Calculated properties

formula, case, functional, remark, bond cleavage energy at 0 K [eV]
dissociation of LaOF into LaO and F in the gas phase, -, CCSD(T)//ωB97X-D3(BJ), not checked against measurements, 6.04
RuI2(CO)3(g) dissociating to RuI2(CO)2(g) and CO(g), -, ωB97M-V//ωB97X-D3(BJ), not checked against measurements, 1.24
dissociation of SnF3Cl into SnF2Cl and F in the gas phase, -, ωB97M-V//ωB97X-D3(BJ), not checked against measurements, 4.56
gas-phase dissociation ZrCl3(OEt) → ZrCl2(OEt) + Cl, -, PBE0-D3(BJ)//ωB97X-D3(BJ), not checked against measurements, 4.96
the gas-phase dissociation Hdmamp → CH2NMe2 + (CH3)2COH, parent molecule: 1-dimethylamino-2-methyl-2-propanol, PBE0-D3(BJ)//ωB97X-D3(BJ), not checked against measurements, 3.00
gas-phase dissociation GeMe3(NEt2) → GeMe3 + NEt2, -, ωB97M-V//ωB97X-D3(BJ), not checked against measurements, 3.18
BCl(OH)(g) dissociating to BCl(g) and OH(g), -, B2GP-PLYP-D3(BJ)//ωB97X-D3(BJ), not checked against measurements, 4.70
dissociation of BCl(AsH3) into B(AsH3) and Cl in the gas phase, -, B2GP-PLYP-D3(BJ)//ωB97X-D3(BJ), not checked against measurements; the neutral has a lower form, 4.97